Calculated properties

Calculations on a freestanding (110)-oriented tetragonal HfO₂ (P42/nmc) thin film with a thickness of 4 cation layers (reference cell for hkl: 3.6 × 3.6 × 5.2 Å, adsorbate loading per face: 2 H₂O per 26 Å²) with one-shot HSE06 on r²SCAN+rVV10 orbitals and geometries (remark: this method missed its lab check; sensitive to the arrangement of H; the k-mesh can miss a band edge) yield an IP (bulk VBM, average of both sides) of 6.54 eV.
Calculations on an N atom (bonded to 2 H and N; donating an H bond to O) of intact adsorbed N2H4 on Ru(0001)-(2×2) with 0.25 ML of O in hcp sites (adsorbed at an areal density of 0.99/nm²) with r²SCAN+rVV10 yield a nitrogen–hydrogen bond length of 1.02 Å, a bond distance R(N–N) of 1.45 Å, a H···O distance as donor D in D–H···O of 2.14 Å and a vertical distance above the highest heavy atom of the adsorbate-free surface of 1.9 Å.
Calculations on nitrogen interstitial migration in titanium trialuminide [I4/mmm] with r²SCAN (remark: not checked against measurements) yield a 3D migration energy barrier E_m without zero-point correction of 1.77 eV and a zero-point-corrected energy barrier to three-dimensional migration of 1.75 eV.
Calculations on a lone Mo adatom on suspended monolayer graphene with a Stone-Wales defect (at the energy maximum along the penetration reaction coordinate) with r²SCAN+rVV10 yield a perpendicular distance from the mid-plane of the sheet of 0.87 Å, a Bader charge of Mo of 1.43 e, a Mo magnetic moment (Hirshfeld) of 0.15 μ_B, a total spin magnetic moment of 0 μ_B, a shortest Mo-C distance of 1.97 Å and a structural deformation energy of the sheet of 9.57 eV.
With RPBE on rescaled r²SCAN geometries, we obtain for a free-standing 0.21 nm thick (111) film of Cu [Fm-3m] (1 atomic layer) (remark: not checked against measurements) an energy per atom relative to the bulk crystal at 0 K of 0.661 eV/atom and an energy relative to bulk, normalised to the nominal surface area (T = 0 K) of 0.91 J m-2.
With r²SCAN, we obtain for a Zn atom (bonded to 4 O; 2.78 Å from the defect) at an O vacancy (charge +2; the missing O was bonded to 1 In, 1 Ga and 1 Zn; nearest metals Ga at 1.8 Å, Zn at 1.8 Å, In at 2.2 Å, Zn at 2.8 Å and Zn at 3.3 Å) in amorphous InGaZnO4 of low density (5.53 g/cm³) (remark: not checked against measurements; a learned potential made the glass; without the cell's charged background, about 0.2 eV higher per unit of positive charge; with the core hole its sign may differ) an initial-state ΔBE(Zn 1s) vs. the Zn mean in the defect-free film of 0.03 eV and an initial-state Zn 1s core-level binding energy shift relative to the same atom in the defect-free structure of 0.02 eV.
With r²SCAN+rVV10, we obtain for the etch step (*O)3Si(OH) + HF(g) → (*O)2SiF(OH) + *OH (HF breaking the Si-O back bond) on amorphous SiO2 with 1.4 free OH per nm² (at the Si that starts bonded to O at 1.62, O at 1.64, O at 1.64 and O at 1.66 Å, whose 1.64 Å bond breaks, 1.45 nm² cell) (remark: one patch of a glass that a learned potential made; one site of one small amorphous model; the surface is metastable, as it has a lower form) a highest occupied orbital energy of the initial slab on the absolute vacuum scale of -8.00 eV, a lowest unoccupied level of the slab relative to the vacuum level before reaction of -2.21 eV and a change in outward dipole moment per cell from the initial surface to the adsorbed products of 0.04 e Å.
Calculations on gaseous As2H4 (name: diarsane) with CCSD(T)//ωB97X-D3(BJ) (remark: not checked against measurements) yield an EA_ad of 0.07 eV and a vertical detachment energy of the anion of 0.67 eV.
Calculations on the etch step (*Si)2GeF2 + F(g) → Ge-F-Si, with the radical bridging the two atoms whose bond has parted (F• breaking the Ge-Si back bond, from the Ge side; once the site has reacted with 1 F2; Ge in place of the reacting Si atom) on silicon (100)-(2×1) with a single fluorine on each dimer atom (1.18 nm² surface cell) with RPBE//r²SCAN+rVV10 (remark: not checked against measurements; its electronic state is in doubt; other bonds change too) yield a reaction energy ΔE_r from the isolated reactants to the product of -2.39 eV.
With CCSD(T)//PBE0-D3(BJ), we obtain for the gas-phase reaction AlH2 → AlH + H (remark: not checked against measurements) a reaction enthalpy for bond cleavage at 298 K of 200.2 kJ/mol.
With HSE, we obtain for a hydrogen–aluminum defect pair (Hᵢ–Al(Zr)) in baddeleyite (zirconia) (ground-state configuration in each charge state) (remark: not checked against measurements) a relaxation volume ΔV_rel of the -2 charge state, Fermi energy at the valence band edge of -1.5 Å^3, a V_rel (q = -2, E_F = CBM) of -0.3 Å^3, a sensitivity of the defect formation energy to biaxial tensile strain in the (001) plane, charge state -2, electron chemical potential at the VBM of 37 meV/% and a dE_f/dε (uniaxial stress ∥ [100], tensile ε > 0, q = -2, E_F = E_VBM) of -75 meV/%.
With CCSD(T)//ωB97X-D3(BJ), we obtain for the gas-phase dissociative ionization e⁻ + CH2SiMe3 → CH3Si(CH2)CH3 + CH3⁺ + 2 e⁻ (parent molecule: trimethylsilylmethyl radical) (remark: not checked against measurements) a thermochemical threshold at 0 K of 12.07 eV.
With B3LYP-D4/C-PCM, we obtain for the third transition state in the aqueous cleavage of the Si-N bond of Si(NH2)2F-NHSiH3 (a cluster model of silicon nitride) by F⁻ with NH4⁺ (3 further explicit waters, etchant at 1 mol/L, its parts already together, associative path; at this point: Si-N breaks) a Si–N distance to the leaving group of 3.107 Å and a magnitude of the imaginary vibrational frequency of 51 cm⁻¹.
Calculations on a Ga atom (in C2H6Ga; bonded to 2 C, and to 4 Mo of the surface) of the adsorbed product of the step GaMe3 → GaMe2* + Me* on bare Mo(110) slab (adsorbed at an areal density of 0.89/nm²) with RPBE ΔSCF on r²SCAN+rVV10 geometries (remark: its lab check passed, but had no case like this; its calibration, in a metal, may not carry over; the product may have lower forms) yield a Ga 2p3/2 BE (vs. E_F, one-point calibration to experiment) of 1116.06 eV.
Calculations on wurtzite AlN co-doped with 25% Mg and 25% Zr on the cation sublattice, with the dopants filling adjacent basal planes one after another (Al₂₄Mg₁₂Zr₁₂N₄₈ supercell, zero stress, monodomain) with HSE (remark: the same calculation in r2SCAN+rVV10 missed its lab check) yield a piezoelectric charge coefficient (d33) of 11.8 pm/V, a piezoelectric charge coefficient (d31) of -5.0 pm/V, a piezoelectric charge coefficient (d15) of -6.7 pm/V and a thin-film piezoelectric coefficient d33,f along c, substrate-clamped of 6.75 pm/V.
With transition-state theory on optB88-vdW//r²SCAN+rVV10, we obtain for tetrakis(dimethylamido)hafnium adsorbed on a full inhibitor layer of (dimethylamino)trimethylsilane (bound by SiMe3(NMe2) + H* → SiC3H9* + C2H7N; 2.7 per nm²), less one molecule per cell, on amorphous Al2O3 with 7.2 OH per nm² (1.11 nm² cell) (remark: not checked against measurements; one patch of a glass that a learned potential made; the slab has a lower form; with estimated vibrations) an Arrhenius activation energy of molecular desorption at 250 °C of 1.27 eV, a log10 k_des (k_des in s⁻¹) for desorption of the intact molecule at 150 °C of 4.0, a log10 k_des (k_des in s⁻¹) for desorption of the intact molecule at 250 °C of 6.9 and a log10 k_des (k_des in s⁻¹) for desorption of the intact molecule at 350 °C of 8.8.